Simulation summary

Ga2TaNbN4 in P3m1 (P3m1 order with 10% unlike pairs) was studied in DFT (LDA) (remark: doubtful: it includes the strain energy of another functional's geometry), where its energy relative to the P-6m2 order with 40% unlike pairs equals 72.57 meV/atom.